{"compound": "BiCaLi(001)", "space_group": "Pnma, no. 62", "system": "12.6 Å film", "method": "HSE06", "calculated band gap Eg [eV]": 1.0}